DFT results

| formula | space group | case | functional | remark | result |
|---|---|---|---|---|---|
| the gas-phase ion-pair formation e⁻ + MoCl4(NMe2) → MoCl3(NMe2)⁺ + Cl⁻ + e⁻ | - | - | r2SCAN-D4//ωB97X-D3(BJ) | not checked against measurements | thermochemical onset at 0 K 6.26 eV |
| R3m InGaZnO4 with Ca substituted for 6.25% of the Zn atoms (7.7×10²⁰ cm⁻³) | - | host crystal with unmixed Ga and Zn layers at its undoped r2SCAN lattice constants, regularly spaced neutral dopants, without spin-orbit effects | r2SCAN | not checked against measurements | doping-induced valence band edge shift (aligned at the host cores) -0.040 eV; unfolded spectral weight of the valence band maximum 93 %; VBM weight on Ca 0.3 %; doping-induced conduction band edge shift (aligned at the host cores) 0.045 eV; unfolded weight at the conduction band edge Ec 98 %; Ca contribution to the conduction band minimum 0.2 % |
| amorphous mixed oxide of indium, gallium and zinc in the atomic proportions 10:1:1 | - | In atom (bonded to 5 O at 2.07 to 2.24 Å), undefected host, quenched structure no. 2 | HSE06 on r2SCAN geometries | such values missed their lab check, which had only other elements; a learned potential made the glass | indium-115 quadrupolar coupling C_Q -285 MHz |
| gas-phase reaction SnMe3(tBu) → SnHMe3 + Me2C=CH2 | - | - | CCSD(T)//PBE0-D3(BJ) | not checked against measurements | ΔH^‡(298 K), single step 334.9 kJ/mol |
| bare Mo(110) | - | reaction Hf(NMe2)4 → C8H23HfN4* + H* (by C-H scission; Hf(NMe2)4 = tetrakis(dimethylamido)hafnium) at a full inhibitor layer of 3-hexyne (bound by hexyne → C6H9* + ½ H2; 3.3 per nm²), less one molecule per cell,, 1.54 nm² cell, gas at 10 Pa | transition-state theory on optB88-vdW//r2SCAN+rVV10 | not checked against measurements; assumes that the H is carried off; with estimated vibrations | log10(net TOF / s⁻¹) at 150 °C, without competing reactions -2.2; log10(net TOF / s⁻¹) at 250 °C, without competing reactions -3.0; log10(net TOF / s⁻¹) at 350 °C, without competing reactions -3.4 |
| wurtzite GaN with B on 4.17% of the cation sites | - | (0001) film at +3% biaxial strain, one quasi-random Ga46B2N48 cell, uniform polarization reversal through the layered hexagonal structure | r2SCAN+rVV10 | not checked against measurements | ferroelectric switching energy barrier 419.2 meV per formula unit; E_reversed − E_initial (dopants fixed in place) 0.0 meV per formula unit |
| silicon-rich hydrogenated amorphous silicon nitride (SiN:H) with 13% H (modelled as Si52N56H16) | - | reaction Si-N + HF → Si-F + H-N of one molecule with one Si-N bond, at one 1.79 Å bond picked for a low product, with the attacked Si bonded to 3 N and 1 Si, and the leaving N to 3 Si at angles of 111° and 128° to the bond | transition-state theory on r2SCAN+rVV10 | not checked against measurements; the glass is a bond-switching model; the highest of 2 saddles; no tunnelling or back reaction | log₁₀(k0/s⁻¹) at 900 °C, with the zero-point term absorbed into the prefactor k0 12.6 |
| La2Zn5Sn | Cmcm, orthorhombic | crystal structure from r2SCAN, cell edges a, c, b in order of increasing length | r2SCAN with spin–orbit coupling + Boltzmann transport with a constant relaxation time | the same calculation in r2SCAN missed its lab check on Hall coefficients for a constant mean free path; the mean Hall coefficient's sign depends on the scattering that is assumed; so anisotropic that a polycrystal's value can lie far from the mean | ordinary RH at 295 K (H ∥ a, low-field limit, negative if electron-like) -6.18 ×10⁻¹⁰ m³/C; low-field ordinary Hall constant at 295 K for a field applied along the b direction (positive if hole-like) 1.29 ×10⁻¹⁰ m³/C; normal Hall coefficient at 295 K in a weak magnetic field parallel to c (negative for n-type conduction) 7.66 ×10⁻¹⁰ m³/C; orientationally averaged weak-field ordinary Hall coefficient at 295 K 0.922 ×10⁻¹⁰ m³/C |